Computed values

beta-Ga2O3 in No. 12, Be(Ga) center, charge state q = +1, on a Ga lattice site with tetrahedral coordination; DFT (PBEsol); Be self-force constant along the softest principal axis: 7.1 eV/Å²; middle eigenvalue of the on-site force-constant matrix of Be: 19.5 eV/Å²; largest eigenvalue of the on-site force-constant matrix of Be: 20.0 eV/Å²